L12 FePt3 (Pm-3m), Sc substituting for Pt, 16.7% Sc by HSE (remark: not the ground state) => DOS within ~0.4 eV of E$_F$ 0.330 states/eV per atom, spin polarisation near the Fermi level -7.97 %, net magnetic moment of the simulation cell (spin only) 7.699 μB, largest atomic spin magnetic moment 3.497 μB
PbAgNa$_2$Cl$_6$ (No. 146), neutral Cl vacancy (site 2 of 2), 30-atom cell, from the pure elements by GGA-PBEsol => energy of formation 0.8 eV
ThCr2Si2-type Co$_2$SrSi$_2$, (100) face, 7.8 Å film by mBEEF => DOS within ~0.2 eV of E$_F$ 0.466 states/eV per atom
V$_3$PO$_7$ (No. 160) by r²SCAN => net magnetic moment μ 0.5 Bohr magnetons per atom
Nb$_3$TiC$_2$P$_2$ (No. 156), (11$\bar{2}$0) face, 6.5 Å film by HSE12s (remark: doubtful: it includes the strain energy of another functional's geometry) => surface energy γ 2.8 J m-2
Y$_2$SiSe (No. 166), (11$\bar{2}$0) face, 6.1 Å film by GGA-PBEsol => work function 3.6 eV
Ti$_2$Sm$_2$O$_5$S$_2$ (No. 139), (101) face, 3.7 Å film by GGA-PBEsol => surface energy γ 0.8 J m-2
digallium pentatelluride (No. 87), Ta substitutional on Te (3-fold site), 1 in 20 by r²SCAN => unit cell dimension a 8.078 angstrom, length of lattice vector c 6.808 angstrom, mean dopant–neighbour distance over the 2 closest atoms 2.671 angstrom, relative change in volume per atom -3.200 %